Task: estimate the PBEsol result for the band of the umbrella of CH3 bonded to Al (3 modes per cell) at the reacting site after the step O-SiMe3* + [AlMe2(OiPr)]2 → O-Al2Me3(OiPr)2* + SiMe4 (earlier: SiMe3(NMe2) binds at O-H and loses NMe2 as HNMe2) on OH-terminated α-cristobalite SiO2(101) with 4.9 single Si-OH groups per nm² (1.6 nm² per periodic cell) (remark: such values missed their lab check in r2SCAN+rVV10; the product may have lower forms).
Answer: intensity-weighted ⟨ν̃_harm⟩ 1146 cm-1